First-principles data

Calculations on F incorporated on the O sublattice (F_O) in monoclinic hafnia (charge -1, on the O site with 3 Hf at 2.04 to 2.14 Å, atom: Hf with 6 O at 2.07 to 2.28 Å and 1 F at 2.24 Å, 2.2 Å from the defect) with DFT (r2SCAN) yield a QTAIM atomic charge of Hf in the ground state of 2.30 e and a Hf Bader charge variation ΔQ with respect to the perfect lattice of -0.35 e.

With r²SCAN on r²SCAN+rVV10 geometries, we obtain for a Hf atom (in C4H12HfO4; bonded to 4 O, and to O of the surface) of reacted Hf(OMe)4 (split into C3H9HfO3 (on O) and CH3O (on Si)) on amorphous SiO2 with a surface fluorine density of 4.1 nm⁻² (coverage 0.69 per nm²) (remark: one small patch, and a learned potential made the glass; the surface is metastable, as it has a lower form; other products may be lower) a Q_Bader of Hf (ground state) of 2.57 e, a Bader charge on Hf in the core-hole state, including the charge of the hole of 2.73 e and a screening electrons gained by the adsorbate with the core hole (Bader count, which overstates charge transfer) of 0.21.